Crystal, Space group, Case, Theory, Remark, Result
2H-molybdenum disulfide, "P6_3/mmc, no. 194", "O incorporated on the S sublattice neighboring a missing S atom, 2H polytype, at the measured lattice, charge 0, atom: Mo with 1 O at 2.04 Å and 4 S at 2.39 to 2.40 Å, 2.0 Å from the defect", HSE06 ΔSCF on r2SCAN geometries, "such values missed their lab check, which had only other elements", Mo 3d core-electron binding energy shift (ΔCEBE) relative to the pristine lattice 0.12 eV
α-Al2O3, R-3c, "Mo on Al's site, charge +3, atom: Mo with 6 O at 1.83 to 1.99 Å, part of the defect", HSE06 ΔSCF on r2SCAN geometries, "such values missed their lab check, which had only other elements", Mo 3d XPS chemical shift vs. interstitial Mo (q = 0) 11.11 eV
amorphous Al2O3 between Mo(110) electrodes with 6.2 more O per nm², -, Mo atom (bonded to 2 O at 2.06 to 2.23 Å and 7 Mo at 2.60 to 3.25 Å; 2.9 Å from the defect's centre; in the electrode's outer plane) at a Mo vacancy (0.3 Å outside the electrode's outer plane) in a stack, LAK ΔSCF on r2SCAN geometries, "atoms' shifts narrowly missed their lab check; one small model of the interface; the stack has a lower, rebuilt form", change in the same atom's Mo 3d binding energy on introducing the defect -0.13 eV
a-SiO2/1L-MoS2 heterostructure, -, Mo atom (bonded to 6 S at 2.38 to 2.39 Å; 3.1 Å into the monolayer MoS2 from the interface) in a stack, r2SCAN ΔSCF on HSE06+D3(BJ) geometries, atoms' shifts narrowly missed their lab check; one small model of the interface, core-level Mo 3d binding-energy shift (relative to the mean line inside the monolayer MoS2) 0.00 eV